First-principles data

Compound, Space group, Method, Remark, Energy relative to the composition-weighted average of HfZr2S6 and HfTi2S6 in their C2/m forms [meV per atom]
monoclinic HfZrTiS6, Cm, MACE-MPA-0+D3(BJ) (machine-learned potential), doubtful: the cell and its end members may not have kept one structure, 8.467